Simulation summary

* wurtzite GaN in P63mc, interstitial Ni, charge +2, spin 1, about C3v symmetry, nucleus: Ga with 4 N at 1.93 to 2.01 Å, 4.07 Å from the atom with the most spin, mean of 3 alike: PBEsol on HSE06 geometries (remark: the isotropic part lacks core polarization) isotropic hyperfine parameter a(⁶⁹Ga) 34.8 MHz, ⁶⁹Ga anisotropic hyperfine parameter b (A∥ = a + 2b) 5.38 MHz